the study of adsorption in HSE06+D4 (starting from r2SCAN's structures) run on CoGa5O9 (C2/m, monoclinic), (100)-oriented surface finished: E_ads of H2O (HSE06+D4) = -1.11 eV, E_ads of NH3 (HSE06+D4) = -1.65 eV, E_ads(H2O) − E_ads(NH3) (HSE06+D4) = 0.53 eV
r2SCAN+rVV10 run on B2SO6 (I4/m, tetragonal) finished: theoretical smallest direct gap = 7.32 eV
r²SCAN run on NaCu4Zn5Sn2 (P4/mbm), (101) surface finished: surface energy per unit area = 0.8 J m-2
r2SCANh run on Ca15Zn4BeO20 (P1, triclinic) finished: E_f = -2.8 eV atom⁻¹
r²SCAN run on LuTa2B6 (R-3m, rhombohedral), (10-11)-oriented surface finished: surface energy per unit area = 2.4 J m-2
r²SCAN run on SrCu2Ga2 (I4/mmm, tetragonal) finished: E_f = -0.3 eV atom⁻¹
r²SCAN run on Sc6Nb2C7 (Fm-3m, cubic), H_{i} finished: E_bind (single H interstitial) = 1.53 eV, volume change on inserting one H atom = -0.7 Å³, M_tot(host cell + one H atom) − M_tot(host cell) = -1.06 μ_B
r²SCAN run on Ta2O5 (I4/m, tetragonal), (110)-oriented surface finished: ionization potential = 7.3 eV
r²SCAN run on AuCO3 (Cmcm), (111) surface finished: ionization potential = 6.9 eV
r2SCAN+rVV10 run on Bi2S3 (R-3m, rhombohedral) finished: magnetization M = 0.0 Bohr magnetons per atom
r²SCAN run on YHf2Re6 (I41/amd, tetragonal), (116)-oriented surface finished: work function Φ = 4.0 eV
HSE run on NiP2 (Pnnm, orthorhombic) finished: theoretical bandgap energy = 0.0 eV [expt.: NiP2 (C2/c): optical gap = 0.73 eV (298 K)]
HSE run on CuZnGaO2(SO4) (Cc) finished: theoretical smallest direct gap = 3.02 eV, theoretical band gap including spin-orbit coupling = 3.01 eV, crystal density = 2.70 g/cm³, energy above the lowest-energy combination of other phases = 86 meV per atom
r²SCAN run on Nb3MoCrSiB2 (Fmm2) finished: theoretical bandgap energy = 0.0 eV
HSEsol run on (NH4)3KSn4F12 (P1) finished: E_f = -1.6 eV atom⁻¹
r²SCAN run on Os2B3 (P63/mmc, hexagonal), Cu at infinite dilution finished: solution energy of Cu = 1.70 eV, Cu dissolution enthalpy under solute-saturated conditions = 1.70 eV, Cu impurity relaxation volume Ω_rel = -1.4 Å³, heat of solution at saturation minus that from the element = 0.00 eV
r²SCAN run on HfCd (P4mm) finished: E_f = -0.1 eV atom⁻¹
GGA-PBEsol run on La2AlIrO6 (P21/c, monoclinic) finished: E_f = -2.7 eV atom⁻¹
the study of a defect (r2SCAN, against HSE06's band edges, with one trapped carrier's self-interaction removed) run on Ge3Si9N16 (P-6, hexagonal), B_{Si} finished: formation energy of the defect with the Fermi level at mid-gap, under growth conditions that favour it = 1.33 eV
r²SCAN run on NaGaSi (P4/nmm, tetragonal), (001)-oriented surface finished: surface energy per unit area = 0.3 J m-2
PBEsol against the same mixture relaxed again run on Mn3WN4 (Pmn21, orthorhombic), compare: mixture finished: PBEsol decomposition energy ΔE_decomp (compound minus competing-phase mixture) = 46 meV per atom
r²SCAN run on NaLa12Sn2VO24 (R3, rhombohedral) finished: crystal density = 5.72 g/cm³, energy above the lowest-energy combination of other phases = 109 meV per atom, cohesive energy Ec = 6.42 eV atom⁻¹
r²SCAN run on Na5WSbSe2S6 (I-4, tetragonal) finished: theoretical bandgap energy = 1.9 eV
r²SCAN run on Co5Al3 (I4/mmm, tetragonal) finished: G-modulus = 115 GPa, modulus of elasticity = 288 GPa